orthorhombic NiTiB3 [Cmcm, #63] by r2SCAN meta-GGA => formation enthalpy -0.72 eV per atom
rhombohedral ordered IrSn1.5Ge0.5 [R3m, #160] by r2SCAN meta-GGA => incompressibility 132 GPa
Ca2AlSbO6 [R-3], (01-12) surface by r2SCAN meta-GGA => surface energy per unit area 1.46 J m⁻²
monoclinic SrSiP2 [C2/c, #15] by r2SCAN meta-GGA => calculated density 3.20 g/cm^3, E_hull (compound itself excluded from the hull) -11 meV/atom, atomisation energy per atom 4.16 eV per atom
tetragonal Bi4PtRh3SrK [P4/nmm, #129] by r2SCAN+rVV10 => total magnetic moment per atom 0.00 μB per atom
orthorhombic CoYbGe2 (110) [Cmcm, #63], spin-restricted by r2SCAN meta-GGA => surface energy per unit area 1.19 J m⁻²
tetragonal Zn7CdCu16Si7PoTe32 [P-42m, #111] by HSEsol => calculated E_g 1.07 eV
Rb2Zr3Pd9P7 [P-6] by r2SCAN+rVV10 => incompressibility 114 GPa
trigonal ZrHf2LiSe6 [P-31m, #162] by r2SCAN meta-GGA => average volume per atom 24.0 Å³/atom
Bi6RhThO8(NO3)8 [Cm] by r2SCAN+rVV10 (remark: the magnetic order is undecided) => maximum magnetic moment on an individual atom 2.19 Bohr magnetons, saturation magnetization 0.06 T, energy by which FM order is favored over the best competing order 0.0 meV per magnetic atom
monoclinic Bi3Lu5S12 [P2_1/m, #11] by r2SCAN+rVV10 => average energy of the polar LO modes 30 meV
Co3Sb [Cmcm] by r2SCAN meta-GGA => incompressibility 126 GPa
Be27S26 [F-43m], (110) surface by r2SCAN meta-GGA => E_vac − E_VBM 5.86 eV
triclinic MoAlGa6In8F32 [P1, #1] by HSE06 hybrid DFT => calculated E_g 2.95 eV
Y23AgAl8O48 [Pm] by G0W0 with the Bethe-Salpeter equation (from r2SCAN) => calculated optical gap E_opt from G_0W_0 plus the Bethe-Salpeter equation 2.53 eV, calculated electron–hole binding energy counted in the optical gap E_opt 1.06 eV
Rb4Ir4Pt4Ge3SiAs4 [C2], (010) surface by r2SCAN meta-GGA => surface energy per unit area 0.34 J m⁻²
orthorhombic lithium iron(III) oxide (LiFeO2) [Cmc2_1, #36] by HSE06 hybrid DFT => calculated E_g 2.36 eV
monoclinic NaK2SbO4 [P2/c, #13] by r2SCAN meta-GGA => incompressibility 63 GPa
Ca9Fe2N8 [C2/m] by r2SCAN meta-GGA => elongation of the equilibrium crystal habit 1.04, flatness of the equilibrium crystal shape 1.18, Wulff area fraction of the main facet family 24 %, ⟨γ⟩_Wulff 0.83 J m⁻², formation energy of a 5 nm nanoparticle -0.767 eV per atom, degree of sphericity of the equilibrium crystal habit 0.92
monoclinic BiAc2LaO4Te2 [Cm, #8] by r2SCAN+rVV10 => total magnetic moment per atom 0.00 μB per atom
orthorhombic ordered ScGa0.5Al0.5Te3 [Pmn2_1, #31] by r2SCAN meta-GGA => incompressibility 24 GPa
orthorhombic Al2PdRu [Pmma, #51] by r2SCAN meta-GGA => incompressibility 196 GPa
Gd10Lu3Sc3O24 [P-1] by r2SCAN+U ΔSCF, scaled to measurement => estimated energy of the first Ce³⁺ 4f–5d absorption band 3.09 eV
tetragonal Th11O12Te10 [I4/mmm, #139] by HSE06 hybrid DFT => calculated E_g 0.93 eV